Calculated properties

[HSE] TaNi2Al3 (space group P4/mmm), neutral native Al interstitial, calculated in a cell of 24 atoms (remark: doubtful: a label or description may not fit the structure that was computed): average DOS within approximately ±0.4 eV of the Fermi level = 0.222 states/eV per atom
[DFT-LDA] CaLaPt4 (space group F-43m): average DOS within approximately ±0.4 eV of the Fermi level = 0.595 states/eV per atom
[optB88-vdW] Pt5S5Se3Te2 (space group P3m1), Bi substituting for Se (site 1 of 3), 1 in 9: average DOS within approximately ±0.4 eV of the Fermi level = 0.323 states/eV per atom
[GGA-PBEsol] Si5C7 (space group Pmm2), Bi substituting for Si (site 4 of 5), 1 in 20: average DOS within approximately ±0.4 eV of the Fermi level = 0.143 states/eV per atom
[r²SCAN] Y7Ir2Te2 (space group Imm2): average DOS within approximately ±0.4 eV of the Fermi level = 0.741 states/eV per atom
[GGA-PBEsol] MgCuMn3O8 (space group C2/m), vanadium-for-Mn substitution (site 1 of 2), site fraction 1/6 (remark: doubtful): average DOS within approximately ±0.4 eV of the Fermi level = 0.300 states/eV per atom, spin polarization near the Fermi level = 7.32 %, total spin moment per cell = 12.4 μ_B, maximum local spin moment = 3.313 μ_B
[r²SCAN] ZrTiIr2Co2Zn2 (space group P-4m2), neutral Ti-on-Ir antisite, 32-atom cell: average DOS within approximately ±0.4 eV of the Fermi level = 0.428 states/eV per atom, spin polarization near the Fermi level = 8.07 %, total spin moment per cell = 1.679 μ_B, maximum local spin moment = 1.216 μ_B
[HSE] AuAgIn4 (space group P4/mmm), Pt-for-Ag substitution, site fraction 1/4: average DOS within approximately ±0.4 eV of the Fermi level = 0.301 states/eV per atom
[r2SCAN+rVV10] RhNiZn2 (space group P4/mmm), neutral Zn vacancy, 32-atom cell: average DOS within approximately ±0.4 eV of the Fermi level = 0.568 states/eV per atom
[r²SCAN] CoGa2Al6 (space group P31m): average DOS within approximately ±0.4 eV of the Fermi level = 0.269 states/eV per atom
[r²SCAN] ZrAgZnSn (space group Pmmm), Ta-for-Zr substitution, site fraction 1/8: average DOS within approximately ±0.4 eV of the Fermi level = 0.334 states/eV per atom
[rSCAN] Mg4Hf3ZrRh4Ga4 (space group P-43m): average DOS within approximately ±0.4 eV of the Fermi level = 0.423 states/eV per atom
[GGA-PBEsol] Ba2Pt3AuGa4 (space group P-4m2), Al-for-Pt substitution (4-fold site), site fraction 1/12: average DOS within approximately ±0.4 eV of the Fermi level = 0.553 states/eV per atom
[HSE] La2Cu2P3 (space group P-1), C substituting for P (8-fold site), 1 in 12: average DOS within approximately ±0.4 eV of the Fermi level = 0.210 states/eV per atom
[r²SCAN] LaVO3 (space group Pnma), Ce substituting for V, 1 in 8 (remark: not the ground state): average DOS within approximately ±0.4 eV of the Fermi level = 0.263 states/eV per atom, spin polarization near the Fermi level = 99.81 %, total spin moment per cell = 15 μ_B, maximum local spin moment = 1.747 μ_B
[MS-B86bl] SnGe2 (space group Cmcm): average DOS within approximately ±0.4 eV of the Fermi level = 0.187 states/eV per atom
[HSE] Ta2Ti3WRu6 (space group Immm): average DOS within approximately ±0.4 eV of the Fermi level = 0.348 states/eV per atom, mixing energy relative to Ta5WRu6 and Ti5WRu6 in the Immm structure = 45.80 meV/atom
[r²SCAN] Ni2InSn (space group Pmm2), neutral Sn vacancy defect (site 2 of 3), calculated in a cell of 24 atoms: average DOS within approximately ±0.4 eV of the Fermi level = 0.513 states/eV per atom
[GGA-PBEsol] Y4Mn3Re3Ni2Si8 (space group I-42m): average DOS within approximately ±0.4 eV of the Fermi level = 0.678 states/eV per atom, spin polarization near the Fermi level = 5.60 %, maximum local spin moment = 2.401 μ_B, mixing energy relative to Y2Mn3NiSi4 and Y2Re3NiSi4 in the P-4m2 structure = 9.205 meV/atom
[r²SCAN] SrNiSi2 (space group R-3m), In substituting for Si, 1 in 16: average DOS within approximately ±0.4 eV of the Fermi level = 0.374 states/eV per atom
[GGA-PBEsol] TmPd2Sn (space group Fm-3m): average DOS within approximately ±0.4 eV of the Fermi level = 2.063 states/eV per atom, spin polarization near the Fermi level = -77.39 %, maximum local spin moment = 1.449 μ_B
[GGA-PBEsol] CoCu2Al4 (space group R-3m), neutral Al vacancy defect (next to 6 Al, 3 Co and 3 Cu), calculated in a cell of 28 atoms: average DOS within approximately ±0.4 eV of the Fermi level = 0.466 states/eV per atom, spin polarization near the Fermi level = -10.69 %, total spin moment per cell = 2.502 μ_B, maximum local spin moment = 0.806 μ_B
[r²SCAN] Sr2PdAg (space group P2_1/m), neutral O in an interstitial position, calculated in a cell of 32 atoms: average DOS within approximately ±0.4 eV of the Fermi level = 0.405 states/eV per atom
[GGA-PBEsol] Pd3In7 (space group Im-3m), Na-for-In substitution (7-fold site), site fraction 1/28 (remark: doubtful): average DOS within approximately ±0.4 eV of the Fermi level = 0.266 states/eV per atom